* GaAsP2Se6 (R3), freestanding sheet, layer count 2: PBE+rVV10L VBM depth below vacuum 5.08 eV
* hexagonal Ge2Sb2Te5 (P-3m1), Hf substituting for Sb, 1 in 8: DFT (PBE) (remark: doubtful: it includes the strain energy of another functional's geometry) substitution energy E_sub -1.24 eV
* HfTiO4 (P21/c), (001) surface, 10.4 Å film: DFT (LDA) theoretical direct gap E_g,dir 2.540 eV
* beta-trigermanium tetranitride (0001) surface (P63/m), film thickness 4.7 Å: DFT (PBE) CBM depth below vacuum 5.71 eV
* CeOS (P3m1), freestanding sheet, 1-layer slab: PBE+D3(BJ) (remark: doubtful) work function φ 6.05 eV
* Hf2ZrS6 (hafnium zirconium sulfide), freestanding sheet: DFT (PBE) theoretical energy band gap 1.10 eV
* La-Ni-Zn compound LaNiZn (P-62m): DFT (PBEsol) V/N 18.9 Å3/atom
* L12 MnPt3 (111) surface, film thickness 4.5 Å: LDA (VWN) (remark: doubtful: it includes the strain energy of another functional's geometry) surface energy 2.22 J m-2